## V2Si [Pnma, No. 62]
r²SCAN results
shear modulus μ: 116 GPa
Young's modulus E: 272 GPa

## SrPd5Sb3 [Cmcm]
r²SCAN results
V/N: 21 Å^3/atom